reaction Ru(acac)(CO)* → Ru(CO)* + acac* on Al/Ru-terminated RuAl(110), acac: acetylacetonate
functional: harmonic transition-state theory on RPBE//rev-vdW-DF2
remark: the saddle has no imaginary mode on a rigid slab
log10 k_fwd (s⁻¹) at 200 °C: 5.8
log10 k_fwd (s⁻¹) at 300 °C: 7.1
log10 k_fwd (s⁻¹) at 400 °C: 8.1
300 °C reverse rate constant per site at unit coverages, log10(k/s⁻¹): 10.6

CH3OH* → CH3* + OH* on CO-precovered Mo(321) (9.0 CO/nm²), 1.11 nm² cell
functional: harmonic transition-state theory on r2SCAN+rVV10//rev-vdW-DF2
remark: the same calculation in rev-vdW-DF2 missed its lab check on clean surfaces' barriers; the layer has a lower arrangement that the search missed; the search may have missed a lower arrangement of the layer; the barrier may be too low, as DFT didn't follow the whole path
log10 k_fwd (s⁻¹) at 200 °C: -0.7
log10 k_fwd (s⁻¹) at 300 °C: 1.9
log10 k_fwd (s⁻¹) at 400 °C: 3.8
log10 of the reactive uptake coefficient at 300 °C, excluding site blocking by the layer: -5.3